Computed values

Al₃ScN₄ (Cm, #8) was studied in PET-MAD-S 1.6 (machine-learned potential), where its E_f equals -1.64 eV per atom.

Ga2Sb2Se3Te3 (Cm) was studied in PBE+D3(BJ), where its E_f equals -0.20 eV per atom.

Within DFT (PBE), Mn6CuAlC2 (P4/mmm) (remark: doubtful: it includes the strain energy of another functional's geometry) is found to have an E_f of -0.07 eV per atom.

In5Al2As5Sb2 (R3m) was studied in TPSS (remark: doubtful: it includes the strain energy of another functional's geometry), where its E_f equals -0.19 eV per atom.